Compound	Case	Theory	Remark	Result
clean Ru(0001) surface	C atom (bonded to 3 C and Ru; one of 2 alike) of intact adsorbed Ru(EtCp)2, adsorbate coverage of 0.99 per nm²	r2SCAN on r2SCAN+rVV10 geometries	at best metastable, as a reacted form is lower	ground-state Bader charge of C -0.06 e; range (max − min) of C 1s shifts over like atoms in the initial-state approximation 0.16 eV
dried a-SiO$_{2}$ with strained, exposed Si atoms and 1.4 free OH groups per nm²	C atom (bonded to N and 2 C; C-N 1.37 Å, C-C 1.39 to 1.40 Å) of intact adsorbed benzotriazole, adsorbate coverage of 0.69 per nm²	r2SCAN on r2SCAN+rVV10 geometries	one small patch, and a learned potential made the glass; the surface is metastable, as it has a lower form	ground-state Bader charge of C 0.52 e; QTAIM charge of C in the presence of the core hole, including the hole's charge -0.80 e; extra electrons in the adsorbate's Bader volumes with the core hole relative to the ground state (overestimate of charge transfer) 0.10
clean Mo(110) surface	C atom (in CH3In; bonded to 3 H and In) of reacted InMe3 (split into CH3In (on Mo) and 2 × CH3 (on Mo)), adsorbate coverage of 0.89 per nm²	r2SCAN on r2SCAN+rVV10 geometries	other products may be lower; a charge-transfer final state, so the main line may lie higher	QTAIM charge of C in the presence of the core hole, including the hole's charge -1.20 e; extra electrons in the adsorbate's Bader volumes with the core hole relative to the ground state (overestimate of charge transfer) 0.88
clean Ir(111) surface	C atom (bonded to O, and to Ir of the surface) of intact adsorbed CO, adsorbate coverage of 0.98 per nm²	r2SCAN on r2SCAN+rVV10 geometries	-	ground-state Bader charge of C 1.02 e; QTAIM charge of C in the presence of the core hole, including the hole's charge 0.30 e; extra electrons in the adsorbate's Bader volumes with the core hole relative to the ground state (overestimate of charge transfer) 1.08